Calculated properties

stannite CuInS4Zn2 by HLE16 -> calculated minimum direct band gap 2.068 eV
Cl2Cs2F4Pt in I4/mmm by DFT-r2SCAN -> mh* (harmonic average over directions) 2.467 m_e
AgBrCl in P21/m, sheet, 2 layers by r2SCAN+D3(BJ) -> energy of cleavage 0.25 J m-2
YbOs2Si2 in I4/mmm, Ga substituting for Si, 1 in 10 by PET-OMat-S (machine-learned potential) -> substitutional energy 1.37 eV